Simulation summary

Compound & Symmetry & System & Theory & Remark & Result \\
\hline
amorphous indium zinc oxide with an atomic In:Zn ratio of 5:1 & - & metal atom (of those within 4 Å) whose 1s level changes most at interstitial H (charge +1) & r²SCAN & such values missed their lab check; a learned potential made the glass; some sites include a lasting rearrangement of the glass & absolute ⁶⁷Zn C_Q (mean of 7 sites where that metal is Zn) 26.4 MHz; ⁶⁷Zn NMR quadrupolar coupling magnitude abs(C_Q), lowest of 7 Zn sites 16.5 MHz; maximum magnitude of the ⁶⁷Zn quadrupolar coupling constant C_Q over 7 sites where that atom is Zn 55.4 MHz; site-to-site variation in the absolute ⁶⁷Zn quadrupole coupling constant C_Q (1σ, 7 zinc sites) 14.9 MHz \\
a-SiO2 surface at a coverage of 4.1 OH/nm² & - & band of the Si-O stretch of OH bonded to Si (mixed with the motion of the slab's own bonds; bend of OH bonded to Si; 6 modes per cell) at the reacting site before the step O-H* + O-MoCl4* → (O)2MoCl3* + HCl (earlier: MoCl5 binds at O-H and loses Cl as HCl), 1.5 nm² cell & r2SCAN+rVV10 & one small patch, and a learned potential made the glass & relative contribution of the named vibration to the band 54 % \\
reaction Mo((CH3)3CN)2(N(CH3)2)2* → Mo((CH3)3CN)2(CH3NCH2)(N(CH3)2)* + H* on Si-terminated Mo5Si3(110) & - & - & optB88-vdW//rev-vdW-DF2 & the same calculation in rev-vdW-DF2 missed its lab check & reaction barrier measured from the adsorbed reactant 1.22 eV; transition-state level on the energy profile, with the gas-phase reactant as zero -1.22 eV \\
a CuInP2S6-type monolayer of CuBiP2Se6 at the transition state of uniform reversal with its dipole opposite to the polar form's & - & the polar form is taken with its dipole pointing up, in an applied vertical field D/ε0, positive upward, atoms held fixed & DFT-LDA & not checked against measurements & energy relative to its polar form at 2 V/nm 56.39 meV per 10-atom cell \\
Si3N4 (amorphous, surface NH2: 4.3 nm⁻², surface NH: 4.3 nm⁻²) & - & etch step (*N)2(*NH)Si(NH2) + HF(g) → (*N)(*NH)SiF(NH2) + *NH (HF breaking the Si-N back bond (to *N)), at the Si that starts bonded to N at 1.71, N at 1.71, N at 1.81 and N at 1.85 Å, whose 1.85 Å bond breaks, 1.16 nm² cell & transition-state theory on r2SCAN+rVV10 & this method missed its lab check on barriers; a higher saddle may lie on the way; its edge-sharing tetrahedra may be unusually reactive; one patch of a glass that a learned potential made; one site of one small amorphous model; the surface is metastable, as it has a lower form & log₁₀ of the barrier-crossing rate (s⁻¹ per free site) from the gas phase at 250 °C and 1 Torr -1.1; log₁₀ of the barrier-crossing rate (s⁻¹ per free site) from the gas phase at 600 °C and 1 Torr 0.5; log10 of the forward rate constant (s⁻¹) at 25 °C, starting from the adsorbed reactant -9.2; log10 of the forward rate constant (s⁻¹) at 250 °C, starting from the adsorbed reactant 0.3; log10 of the forward rate constant (s⁻¹) at 600 °C, starting from the adsorbed reactant 5.4 \\
GaAl3P4 & P-43m, No. 215 & palladium substitutional on gallium (Pd_Ga), an ordered alloy, with the pure elements as reservoirs & r2SCAN with HSE06 band edges & not checked against measurements & energy of defect formation with the Fermi level at the gap centre 2.40 eV; defect charge state q (E_F at midgap) -1 e \\
reaction Ru(cod)(CO)3* + O* → Ru(cyclo[CCH2CH2CHCHCH2CH2CH])(CO)3* + OH* on Ru(0001) precovered with 7.5 O per nm² & - & 1.59 nm² cell, cod: 1,5-cyclooctadiene & r2SCAN+rVV10//rev-vdW-DF2 & the same calculation in rev-vdW-DF2 missed its lab check on clean surfaces' barriers; a ligand is bound by another atom than usual & ΔE‡ from the separately adsorbed reactants 1.83 eV \\
alpha-Al$_{2}$O$_{3}$ & R$\bar{3}$c & bismuth-for-aluminum substitution, net spin 0 μB at charge 0 and 1 μB at charge -1 & DD-r2SCAN & - & acceptor ionization energy (−/0) 8.08 eV; (−/0) acceptor level below the conduction band 2.07 eV \\